First-principles data

formula	symmetry	case	method	remark	result
rock-salt KF	-	holes	r²SCAN+SOC	The holes are so heavy that they may hop rather than move in bands, which the calculation assumes	Seebeck coefficient at 300 K (doping 1e+18 per cm³) 894 μV/K; Seebeck coefficient at 300 K (doping 1e+19 per cm³) 696 μV/K; Seebeck coefficient at 300 K (doping 1e+20 per cm³) 498 μV/K; Seebeck coefficient at 300 K (doping 1e+21 per cm³) 307 μV/K
Li$_{2}$MgIn	No. 225	-	DFT (r2SCAN)	-	root mean square Fermi speed 1.06 ×10⁶ m/s; coupling weighted logarithmic mean phonon energy 15 meV; coupling weighted root mean square phonon energy 24 meV; lambda times mean square phonon energy 210 meV²; phonon energy below which half of lambda lies 11 meV; highest phonon energy 45 meV
La$_{2}$ReO$_{5}$	No. 87	n-type conduction	r²SCAN+SOC	The undoped crystal's own electrons and holes change the coefficient by 10 μV/K or more up to 10¹⁹ per cm³ at 900 K, and the second set's often at heavier doping and lower temperature too. Those values, of which some even have their sign reversed, hang on the gap, and on giving electrons and holes the same relaxation time. r2SCAN usually makes a gap too narrow. HSE06 gives these bands a gap of 1.98 eV	Seebeck coefficient at 600 K (doping 1e+18 per cm³) -756 μV/K; Seebeck coefficient at 600 K (doping 1e+19 per cm³) -559 μV/K; Seebeck coefficient at 600 K (doping 1e+20 per cm³) -360 μV/K; Seebeck coefficient at 600 K (doping 1e+21 per cm³) -157 μV/K
Li$_{2}$CaSiO$_{4}$	No. 121	temperature: 300 K	DFT (r2SCAN)	-	lattice thermal conductivity within one 100 nm grain (a) 6.9 W/(m K); lattice thermal conductivity within one 100 nm grain (b) 6.9 W/(m K); lattice thermal conductivity within one 100 nm grain (c) 4.5 W/(m K)
Y$_{5}$Mo$_{2}$O$_{12}$	No. 31	-	r²SCAN+U	-	mean phonon frequency (Y) 189 cm-1; mean phonon frequency (Mo) 248 cm-1; mean phonon frequency (O) 425 cm-1
zircon-type HoPO$_{4}$	-	-	DFT (r2SCAN)	-	mean on site force constant (Ho) 266 N/m; mean on site force constant (P) 1015 N/m; mean on site force constant (O) 347 N/m
Gd4Zr3O12	P1	-	r²SCAN and HSE06	-	largest longitudinal e 1.20 C/m²; largest longitudinal d 7.7 pC/N; largest shear d 9.6 pC/N; size of hydrostatic d 4.3 pC/N; largest longitudinal g 35.5 mV m/N; largest thickness coupling k2 2.8 %
Ba4Fe2WMoO12	C2	-	r²SCAN+U	-	highest phonon frequency 805 cm-1; mean phonon frequency 301 cm-1; Debye temperature of the mean phonon frequency 577 K; widest phonon gap 60 cm-1; zero point energy 55.9 meV/atom; isochoric specific heat at 298 K 0.359 J/(g K)